Computed values

crystal & symmetry & method & remark & result \\
\hline
InCuCo$_3$Sb & P3m1, #156 & GGA-PBEsol & - & net spin moment 0.2 μB/atom \\
BiPbAsO$_5$ & P$\bar{1}$, #2 & HSE & - & speed of sound (shear waves, polycrystal) 1.765 km/s; Debye temperature from elastic constants 226.6 K \\
SnInTi$_4$C$_2$ & P$\bar{6}$m2, #187 & HSEsol & without LO-TO splitting & maximum zone-center phonon frequency (no LO-TO splitting) 656 1/cm \\
NaCsFrSb & P$\bar{3}$m1, #164 & GGA-PBEsol & - & K$_0$ 11 GPa \\